{"compound": "MnFeCoNi2", "space_group": "Pc", "system": "2 + 2 superlattice", "method": "MEAM (force field)", "modulus of rigidity (Hill average) [GPa]": 68.78, "Young's modulus E in the Hill approximation [GPa]": 183.2, "isotropic Poisson ratio (VRH)": 0.331, "polycrystalline longitudinal sound velocity [km/s]": 5.721, "polycrystalline transverse sound velocity [km/s]": 2.873, "θ_D^el [K]": 425.7}
{"compound": "orthorhombic TaNbCS", "space_group": "Imm2, No. 44", "method": "GGA-PBEsol", "volume per atom [A^3/atom]": 13.2}
{"compound": "trigonal IrNiPtCu3", "space_group": "P3m1, No. 156", "system": "superlattice with 2/2 periodicity", "method": "r²SCAN", "remark": "doubtful: it includes the strain energy of another functional's geometry", "E_f [eV per atom]": 0.06}
{"compound": "AlGaNP", "space_group": "Pc", "system": "2 + 2 superlattice", "method": "DFT-LDA", "computed bandgap energy [eV]": 0.00}
{"compound": "A-type Y2O3", "method": "GGA-PBE", "reciprocal of the direction-averaged inverse hole effective mass [m0]": 0.904}
{"compound": "CeLaTa2SeS", "space_group": "P4mm", "system": "1 + 1 superlattice", "method": "DFT-LDA", "DOS near E_F (about ±0.4 eV) [states/eV per atom]": 1.441}
{"compound": "Zr2Sn2S4SeTe3", "space_group": "Cm", "system": "1 + 1 superlattice", "method": "SevenNet-0 (machine-learned potential)", "modulus of rigidity (Hill average) [GPa]": 9.18, "Young's modulus E in the Hill approximation [GPa]": 24.47, "highest zone-center phonon frequency of the computed cell [cm⁻¹]": 284.8, "isotropic Poisson ratio (VRH)": 0.332, "polycrystalline longitudinal sound velocity [km/s]": 2.718, "polycrystalline transverse sound velocity [km/s]": 1.363}
{"compound": "orthorhombic MnFeCo2Pd2Ni2", "space_group": "Pmmm, No. 47", "system": "superlattice with 2/2 periodicity", "method": "GGA-PBEsol", "density [g/cm^3]": 9.777, "mean nearest-neighbour (NN) spacing [angstrom]": 2.536, "cell parameter a [angstrom]": 3.584, "unit cell dimension b [angstrom]": 3.590, "unit cell dimension c [angstrom]": 14.75, "avg. distance from Fe to its 12 NNs [angstrom]": 2.553}